r2SCAN+rVV10 gives the etch step PF3(g) → F (on 1 Hf) + PF2 (on 2 Hf and 1 O) (PF3 breaking its P-F bond) on unmodified (1̄11) face of monoclinic-phase HfO₂ (surface unit cell of 1.31 nm²) (remark: not checked against measurements; the path starts from an adduct; the saddle covers only a later part of the step; the saddle covers only part of the step) a barrier height for the reverse reaction of 0.06 eV. RPBE predicts that W (space group Im-3m) (in biaxial tension in (100), equal strains in the plane, free along its normal) (remark: not checked against measurements) has a theoretical strength σ_th under biaxial loading (first maximum of true stress vs. strain) of 31.1 GPa and an engineering strain at the ideal biaxial strength of 8.7 %.